Computed values

formula & system & theory & remark & result \\
\hline
(110) face of tungsten with a half monolayer of atomic oxygen adsorbed in threefold hollow positions (2×1 periodicity) & tricarbonyl(trimethylenemethane)ruthenium adsorbed on a full inhibitor layer of (dimethylamino)trimethylsilane (bound by SiMe3(NMe2) → SiC3H9* + C2H6N*; 1.2 per nm²), less one molecule per cell,, 1.70 nm² cell & optB88-vdW//r2SCAN+rVV10 & not checked against measurements & energy of molecular adsorption, with negative values meaning bound -0.87 eV \\
amorphous SiO$_{2}$ film surface with an areal OH density of 4.1/nm² & reaction O-H* + RuO4 → O-RuO3(OH)* at a full inhibitor layer of (dimethylamino)dimethyl(octyl)silane (bound by SiMe2(nOct)(NMe2) + H* → SiC10H23* + C2H7N; 2.8 per nm²), less one molecule per cell,, 1.45 nm² cell, gas at 10 Pa & transition-state theory on optB88-vdW//r2SCAN+rVV10 & not checked against measurements; an unconfirmed saddle; one patch of a glass that a learned potential made; the reference layer relaxed to a lower form; the slab has a lower form; with estimated vibrations & base-10 logarithm of the unimolecular rate constant from the adsorbed state in s⁻¹ at 250 °C -0.2 \\